5-layer stack of BN in Ab Bc Ca Ac Cb stacking, anion positions in capital letters, lowest atomic plane first by optB86b-vdW (remark: not checked against measurements; this method probably binds layers somewhat too strongly) → interlayer binding energy (per interface) 25.48 meV/Å²
a 6-layer stack of MoSe2 in AbA BcB CaC AbA BcB CaC stacking, sites lettered from the bottom, anions in capitals by rev-vdW-DF2 (remark: not checked against measurements; sensitive to the choice of valence shells) → interlayer binding energy (per interface) 22.61 meV/Å²
monolayer GaSe on a polar monolayer of α-In2Se3-type In2Te3, 2×2 on √3×√3 cells, rotated by 30°, the polar layer strained to fit, the polar layer's dipole away from GaSe, which lies on its sixfold side by rev-vdW-DF2 (remark: not checked against measurements; sensitive to the choice of valence shells) → interlayer binding energy 12.95 meV/Å², interlayer spacing between the facing atomic planes 3.500 Å
a bilayer of GaSe-type GaInSe2 (Se-Ga-In-Se from the bottom) on ZrSe2 sliding from AbC AccA to AbC BaaB stacking, sites lettered from the bottom, anions in capitals, strained to a common lattice by LDA (remark: not checked against measurements; the LDA lacks long-range dispersion) → interlayer binding energy (in AbC AccA stacking) 11.71 meV/Å²
stack of MoSe2, MoSe2 and WSe2 (bottom to top) in AbA BcB CaC stacking, site order bottom to top, uppercase = anion, coherently strained layers by optB86b-vdW (remark: not checked against measurements; sensitive to the choice of valence shells) → interlayer binding energy (per interface) 24.89 meV/Å²
WS2(1L)/Ga2S3(1L) stack (polar Ga2S3, α-In2Se3 prototype), 2×2 overlayer on a (√3×√3)R30° polar substrate strained to fit, octahedral side up, substrate P↓ (away from WS2) by optB86b-vdW (remark: not checked against measurements; this method probably binds layers somewhat too strongly) → interlayer binding energy 18.95 meV/Å²
a 5-layer stack of H-MoTe2 in AbA BcB CaC BcB AbA stacking, sites lettered from the bottom, anions in capitals by rev-vdW-DF2 (remark: not checked against measurements; sensitive to the choice of valence shells) → interlayer binding energy (per interface) 22.84 meV/Å²
MoS2/WS2/WS2 trilayer with AbA BaB AbA stacking (bottom to top), site order bottom to top, uppercase = anion, coherently strained layers by optB86b-vdW (remark: not checked against measurements; this method probably binds layers somewhat too strongly) → interlayer binding energy (per interface) 25.27 meV/Å²